DFT results

We ran r²SCAN, from the optical spectrum on L12 Fe3Ge and found that its plasma frequency of the Drude term is 5.41 eV.
We ran DFT (r2SCAN) on Ti6SiN4 (Cmcm) and found that its shear modulus is 133 GPa and its tensile modulus is 333 GPa.
We ran rev-vdW-DF2 on rhombohedral Th2GeBr2 (R-3m) and found that its volumetric mass density is 7.49 g/cm³, its formation energy with respect to competing phases is -31 meV atom⁻¹ and its Fermi-level density of states is 0.45 per eV per atom.
When B20 osmium monosilicide is calculated with time-dependent r²SCAN, the main peak position of the TDDFT energy-loss function is 24.8 eV.
We ran DFT (r2SCAN) on Rb3Se2S (P-62m) and found that its volumetric mass density is 3.27 g/cm³, its formation energy with respect to competing phases is -1 meV atom⁻¹ and its cohesive energy Ec is 2.81 eV atom⁻¹.
We ran r²SCAN+U on tetragonal Mn2CaF6 (P42/mnm) and found that its maximum magnetic moment on an individual atom is 4.27 μB, its magnetization is 0.00 T and its FM stabilisation energy against the most favourable competing order is -11 meV per magnetic atom.
When pyrite-type palladium diarsenide is calculated with isotropic Eliashberg theory in r²SCAN, the superconducting critical temperature Tc (isotropic Migdal–Eliashberg, r2SCAN) is 0.0 K.
We ran DFT (r2SCAN) on columbite ferrous niobate and found that its heat of formation is -2.58 eV atom⁻¹.
When monoclinic In5RbS8 (C2/m) is calculated with r²SCAN+rVV10, the shear modulus is 18 GPa and the tensile modulus is 48 GPa.
When alpha-dizirconium oxide phosphate (C2/m) is calculated with DFT (r2SCAN), the heat of formation is -3.09 eV atom⁻¹.
We ran Boltzmann equation in r²SCAN+rVV10, with As's mass set to 121.8 on tetragonal BiAl2As (I-42d) (temperature: 300, mass of: As, mass: 121.8) and found that its share of κ_lat due to interband phonon tunnelling at 300 K (r2SCAN, Boltzmann equation, mass substitution on one element) is 0.60 %, its Γ_4ph/Γ_total of heat-carrying phonons at 300 K (r2SCAN, BTE, mass of one element changed) is 11.9 %, its mean free path above which phonons carry half of the heat at 300 K (Boltzmann transport equation, r²SCAN, altered mass for one element) is 263.7 nm, its BTE-calculated LTC along the a axis at 300 K using r2SCAN with one element assigned a different mass is 21.56 W m⁻¹ K⁻¹, its κL along b at 300 K (r2SCAN, phonon BTE, modified mass for one element) is 21.56 W m⁻¹ K⁻¹ and its c-axis lattice thermal conductivity at 300 K from the Boltzmann transport equation in r2SCAN with the atomic mass of one element altered is 18.66 W m⁻¹ K⁻¹.
When triclinic PtCuF6 (P-1) is calculated with r²SCAN+U, the K0 is 47 GPa.
When antiperovskite SnCo3C is calculated with DFT (r2SCAN), the volumetric mass density is 9.13 g/cm³, the formation energy with respect to competing phases is 148 meV atom⁻¹, the cohesive energy Ec is 4.86 eV atom⁻¹ and the Fermi-level density of states is 0.33 per eV per atom.
We ran DFT (r2SCAN) on monoclinic GaNa2KS3 (P21/c) and found that its high-frequency dielectric constant is 3.53, its frequency of the softest optical mode at the Brillouin-zone center is 52 1/cm, its highest Γ-point phonon frequency including LO–TO splitting is 409 1/cm and its mean polar phonon frequency is 144 1/cm.
When monoclinic ThK4O4 (C2/m) is calculated with DFT (r2SCAN), the volumetric mass density is 4.00 g/cm³, the formation energy with respect to competing phases is 25 meV atom⁻¹ and the cohesive energy Ec is 4.54 eV atom⁻¹.
We ran r²SCAN+rVV10 on the (010) surface of orthorhombic Cu2S3 (Fdd2) and found that its specific surface energy is 0.47 J/m².